ZnBeO<sub>2</sub> (P3m1, #156), -1.5% [1-100] uniaxial strain, lateral dimensions fixed / PBE / mean distance to the nearest neighbour: 1.722 Å / shortest distance from Zn to its first shell of neighbours: 1.939 Å / longest distance from Zn to its first shell of neighbours: 1.963 Å
BaTaO3 (Pm-3m), +2% biaxial strain in the (111) plane, other dimensions held / r2SCAN / mean distance to the nearest neighbour: 2.243 Å / shortest distance from Ta to its first shell of neighbours: 2.075 Å / longest distance from Ta to its first shell of neighbours: 2.075 Å
NaRbH<sub>2</sub>O<sub>2</sub> (Pm, #6), -3% [001] uniaxial strain, lateral dimensions fixed / PBEsol / mean distance to the nearest neighbour: 1.471 Å / shortest distance from Rb to its first shell of neighbours: 2.733 Å / longest distance from Rb to its first shell of neighbours: 3.393 Å
zincblende GaP (F-43m, #216), +2% biaxial strain in (110), no Poisson relaxation / PBEsol / mean distance to the nearest neighbour: 2.377 Å / shortest distance from Ga to its first shell of neighbours: 2.377 Å / longest distance from Ga to its first shell of neighbours: 2.393 Å
CsKSnCl6 (F-43m), -2.4% uniaxial strain along [001], other dimensions held / PBE / mean distance to the nearest neighbour: 2.741 Å / shortest distance from Sn to its first shell of neighbours: 2.468 Å / longest distance from Sn to its first shell of neighbours: 2.477 Å
CrLaGe<sub>3</sub> (P6<sub>3</sub>/mmc, #194), +3% biaxial strain in (10-10), no Poisson relaxation / PBEsol / mean distance to the nearest neighbour: 2.632 Å / shortest distance from Ge to its first shell of neighbours: 2.503 Å / longest distance from Ge to its first shell of neighbours: 2.685 Å
TiHfMgSrO<sub>6</sub> (F-43m, #216), in the BaMgHfTiO<sub>6</sub> lattice / PBEsol / mean distance to the nearest neighbour: 2.137 Å / mean distance from the Sr site to its 12 nearest neighbours: 2.834 Å
MnCoPd3Ni3 (P-4m2), +3% biaxial strain in the (100) plane, other dimensions held / PBEsol / mean distance to the nearest neighbour: 2.621 Å / shortest distance from Mn to its first shell of neighbours: 2.623 Å / longest distance from Mn to its first shell of neighbours: 2.673 Å
MoS<sub>2</sub>, 2D slab, uniaxial ε = +3% along the shortest lattice translation / PBEsol / mean distance to the nearest neighbour: 2.383 Å / height between the outermost atoms: 3.095 Å / shortest distance from Mo to its first shell of neighbours: 2.383 Å / longest distance from Mo to its first shell of neighbours: 2.407 Å / transverse strain in the plane: -0.734 %
PdFe<sub>2</sub>Mn (Pmmm, #47), in the MnFe<sub>2</sub>Ni lattice / PBE (remark: doubtful) / mean distance to the nearest neighbour: 2.413 Å / mean distance from the Pd site to its 12 nearest neighbours: 2.545 Å
SnPtSe4, sheet, +0.75% biaxial strain in its plane / PBEsol / mean distance to the nearest neighbour: 2.544 Å / height between the outermost atoms: 2.975 Å / shortest distance from Pt to its first shell of neighbours: 2.512 Å / longest distance from Pt to its first shell of neighbours: 2.515 Å
Mo7CrN8 (P3m1), +3.6% biaxial strain in the (0001) plane, other dimensions held / PBEsol / mean distance to the nearest neighbour: 2.124 Å / shortest distance from Cr to its first shell of neighbours: 2.054 Å / longest distance from Cr to its first shell of neighbours: 2.254 Å